{"formula": "Si3N4 on the polar faces of Al0.25Ga0.75N", "case": "N atom (bonded to 2 Al at 1.83 to 1.84 Å and 2 Ga at 1.91 to 2.20 Å; 2.5 Å from the defect's centre; 1.5 Å into the Al0.25Ga0.75N from the interface at the N face (000-1) of Al0.25Ga0.75N) at an N vacancy (charge -1; 3.3 Å into the Al0.25Ga0.75N from the interface at the N face (000-1) of Al0.25Ga0.75N) in a stack", "xc": "HSE", "remark": "one small model of the interface", "q_N (IAO, ground state) [e]": -1.02}